Computed values

When the reactant complex of the gas-phase ligand exchange Ni(CH2CHCH2)Cp + AlCl3 → Ni(CH2CHCH2)Cl + AlCpCl2 (singlet) is calculated with ωB97X-D3(BJ) (remark: spin-contaminated), the ΔS with respect to the free reactants at 298 K and 1 bar is -169.9 J/(mol K), the length of the extra carbon-aluminum bond connecting the two reaction partners is 1.98 Å, the MBO(C–Al) for the additional bond between reactants 1 and 2 is 0.87, the Hirshfeld charge of the first reactant fragment is 0.24 e and the magnitude of the net spin population on the first reactant's atoms is 0.01.